Computed values

[r²SCAN+U] SrCoNpO5 [C2/c, #15]: effective valence band density of states (300 K) = 6e+19 cm^-3, energy separation to the next valence band of the same spin = 0.19 eV, magnitude of the VBM offset between spin channels = 0.19 eV
[DFT (r2SCAN)] Tm6PuO12 [R-3, #148]: effective valence band density of states (300 K) = 7e+20 cm^-3, energy separation to the next valence band of the same spin = 0.60 eV, magnitude of the VBM offset between spin channels = 0.74 eV
[r²SCAN+U] Ce4MgTi3O12 [P-1, #2]: effective valence band density of states (300 K) = 3.4e+20 cm^-3, energy separation to the next valence band of the same spin = 0.09 eV
[r²SCAN+U] Ca3Cr2(SeO3)6 [R-3c, #167]: effective valence band density of states (300 K) = 3.2e+20 cm^-3, energy separation to the next valence band of the same spin = 0.00 eV, magnitude of the VBM offset between spin channels = 0.48 eV